First-principles data

## reaction Cu(C2H5)* + H* → Cu* + C2H6* on Al-terminated θ-CuAl2(001)
rev-vdW-DF2 results
d(Cu–C) at the transition state for the bond being cleaved: 2.09 angstrom
r(C···H) of the newly forming bond in the transition structure: 1.69 angstrom
modulus of the imaginary harmonic frequency of the transition structure on a rigid slab: 1043 cm⁻¹
q_ads(TS), net Bader charge: -0.90 e
ZPVE correction to the forward barrier height: 0.00 eV